DFT results

With r2SCAN ΔSCF on r2SCAN+rVV10 geometries, we obtain for a C atom (bonded to 3 H and Al; one of 2 alike) of intact adsorbed AlMe2(OiPr) on Si(100)-(2×1), with one OH and one H on each dimer, and every OH on the same side of the row (coverage 0.85 per nm²) (remark: its lab check passed, but had no case like this) a C 1s BE (vs. E_vac of the adsorbate-free surface, one-point calibration to experiment) of 287.16 eV.
Calculations on a C atom (bonded to H and 2 C, and to Ru of the surface; one of 4 alike) of intact adsorbed CpH on clean RuAl(110) slab (areal coverage of 1.00 per square nanometer) with PBEsol ΔSCF on r2SCAN+rVV10 geometries (remark: its lab check passed, but had no case like this) yield a C 1s binding energy (referenced to the Fermi level, calibrated to one measured line) of 283.86 eV.
Calculations on a C atom (bonded to 3 H and N; one of 10 alike) of intact adsorbed Ta(NMe2)5 on amorphous InGaZnO4 with 6.9 OH per nm² (coverage 0.86 per nm²) with PBEsol ΔSCF on r2SCAN+rVV10 geometries (remark: its lab check passed, but had no case like this; one small patch, and a learned potential made the glass; the surface is metastable, as it has a lower form; at best metastable, as a reacted form is lower) yield a C 1s BE (vs. E_vac of the adsorbate-free surface, one-point calibration to experiment) of 289.76 eV.
With PBEsol ΔSCF on r2SCAN+rVV10 geometries, we obtain for a C atom (bonded to H, 2 C and Pt, and to Al of the surface) of intact adsorbed Pt(MeCp)Me3 on bare, unpassivated (0001) surface of the α polymorph of Al2O3 (areal coverage of 0.73 per square nanometer) (remark: its lab check passed, but had no case like this) a C 1s BE (vs. E_vac of the adsorbate-free surface, one-point calibration to experiment) of 290.21 eV.
Calculations on a C atom (bonded to 3 H and C) of intact adsorbed acetic acid on surface-hydroxylated m-ZrO2(-111) (4.5 OH_br/nm²) (areal coverage of 0.75 per square nanometer) with r2SCAN ΔSCF on r2SCAN+rVV10 geometries (remark: its lab check passed, but had no case like this; at best metastable, as a reacted form is lower; a bond of the surface opens) yield a C 1s BE (vs. E_vac of the adsorbate-free surface, one-point calibration to experiment) of 290.27 eV.
With HSE06 ΔSCF on r2SCAN+rVV10 geometries, we obtain for a C atom (in C12H34HfN4; bonded to 3 H and N; C-N 1.48 Å; one of 3 alike) of reacted Hf(NEtMe)4 (turned into C12H34HfN4 (with H2 from the slab, on O)) on α-cristobalite SiO2(101) surface with 4.9 single silanol groups per nm² (areal coverage of 0.61 per square nanometer) (remark: its lab check passed, but had no case like this; other products may be lower) a C 1s BE (vs. E_vac of the adsorbate-free surface, one-point calibration to experiment) of 291.48 eV.
With HSE06 ΔSCF on r2SCAN+rVV10 geometries, we obtain for a C atom (bonded to 2 H, O and C) of intact adsorbed EtOH on clean monoclinic HfO2(-111) slab (areal coverage of 0.76 per square nanometer) (remark: its lab check passed, but had no case like this) a C 1s BE (vs. E_vac of the adsorbate-free surface, one-point calibration to experiment) of 291.95 eV.
Calculations on a C atom (bonded to H, 2 C and Ru; C-C 1.41 to 1.43 Å, C-Ru 2.28 Å; one of 3 alike) of intact adsorbed Ru(EtCp)2 on uncovered (111) face of rhodium (areal coverage of 1.01 per square nanometer) with PBEsol ΔSCF on r2SCAN+rVV10 geometries (remark: its lab check passed, but had no case like this; partly dissociated, with a bond stretched by over 18%) yield a C 1s binding energy (referenced to the Fermi level, calibrated to one measured line) of 284.67 eV.
Calculations on a C atom (bonded to H and 2 C, and to Ru of the surface) of intact adsorbed hexafluoroacetylacetone (enol) on uncovered (0001) face of ruthenium (areal coverage of 0.99 per square nanometer) with PBEsol ΔSCF on r2SCAN+rVV10 geometries (remark: its lab check passed, but had no case like this) yield a C 1s binding energy (referenced to the Fermi level, calibrated to one measured line) of 284.47 eV.
Calculations on a C atom (bonded to 2 O and C) of intact adsorbed CF3COOH on bare Cu(111) (coverage 1.14 per nm²) with r2SCAN ΔSCF on r2SCAN+rVV10 geometries (remark: its lab check passed, but had no case like this) yield a C 1s binding energy (referenced to the Fermi level, calibrated to one measured line) of 287.81 eV.
Calculations on a C atom (bonded to 3 H and C) of intact adsorbed EtOH on clean GaAs(110) slab (areal coverage of 0.74 per square nanometer) with PBEsol ΔSCF on r2SCAN+rVV10 geometries (remark: its lab check passed, but had no case like this) yield a C 1s BE (vs. E_vac of the adsorbate-free surface, one-point calibration to experiment) of 290.38 eV.
Calculations on a C atom (bonded to 3 H and C) of intact adsorbed BuSH on clean NiAl(110) slab (areal coverage of 1.08 per square nanometer) with r2SCAN ΔSCF on r2SCAN+rVV10 geometries (remark: its lab check passed, but had no case like this; the hole is probably overscreened in this small cell) yield a C 1s binding energy (referenced to the Fermi level, calibrated to one measured line) of 284.96 eV.
Calculations on a C atom (bonded to 3 H and Ga, and to Ti of the surface) of intact adsorbed GaMe3 on clean TiN(100) slab (areal coverage of 0.86 per square nanometer) with r2SCAN ΔSCF on r2SCAN+rVV10 geometries (remark: its lab check passed, but had no case like this; the hole is probably overscreened in this small cell) yield a C 1s binding energy (referenced to the Fermi level, calibrated to one measured line) of 284.61 eV.
With RPBE ΔSCF on r2SCAN+rVV10 geometries, we obtain for a C atom (bonded to H, 2 C and Hf; one of 5 alike) of intact adsorbed HfCp(NMe2)3 on uncovered (111) face of iridium (areal coverage of 0.98 per square nanometer) (remark: its lab check passed, but had no case like this; the hole is probably overscreened in this small cell; a charge-transfer final state, so the main line may lie higher) a C 1s binding energy (referenced to the Fermi level, calibrated to one measured line) of 284.99 eV.
Calculations on a C atom (bonded to 3 H and C) of gaseous trimethyl(methylcyclopentadienyl)platinum (Pt(MeCp)Me3) (free molecule) with PBEsol ΔSCF on r2SCAN+rVV10 geometries (remark: its lab check passed, but lacked some of these elements) yield a C 1s core ionization energy (vacuum-level reference, calibrated using one measured peak) of 290.80 eV and a ΔEB(C 1s) relative to C bound to 4 H in CH4(g) of -0.04 eV.
Calculations on a C atom (in CH3O; bonded to 3 H and O) of reacted MeOH (split into CH3O (on Si) and H (on N)) on bare β-Si3N4(0001) (coverage 0.67 per nm²) with r2SCAN ΔSCF on r2SCAN+rVV10 geometries (remark: its lab check passed, but had no case like this; the surface is metastable, as it has a lower form; other products may be lower) yield a C 1s BE (vs. E_vac of the adsorbate-free surface, one-point calibration to experiment) of 291.38 eV.